Calculated properties

Crystal; Symmetry; Functional; Hole effective mass mh* harmonically averaged over directions [m_e]; GH [GPa]; VRH Young's modulus [GPa]; C11 [GPa]; C12 [GPa]; C13 [GPa]
Ag2ZnBr4; P-42m, No. 111; GFN1-xTB (tight binding); 2.534; 4.57; 12.38; 17.46; 9.70; 13.52